First-principles data

With HSE06 with spin–orbit coupling, we obtain for free carriers (electrons) in half-Heusler HfRhBi a Seebeck coefficient (1e+18 cm⁻³ doping, 600 K) of -445 μV/K, a Seebeck coefficient (1e+19 cm⁻³ doping, 600 K) of -258 μV/K, a Seebeck coefficient (1e+20 cm⁻³ doping, 600 K) of -129 μV/K and a Seebeck coefficient (1e+21 cm⁻³ doping, 600 K) of -112 μV/K. Calculations on hole transport in rhombohedral Ba2MgC6O6N6 [R-3] with r2SCAN with spin–orbit coupling (remark: The holes are so heavy that they may hop rather than move in bands, which the calculation assumes) yield a Seebeck coefficient (1e+18 cm⁻³ doping, 600 K) of 840 μV/K, a Seebeck coefficient (1e+19 cm⁻³ doping, 600 K) of 642 μV/K, a Seebeck coefficient (1e+20 cm⁻³ doping, 600 K) of 444 μV/K and a Seebeck coefficient (1e+21 cm⁻³ doping, 600 K) of 245 μV/K.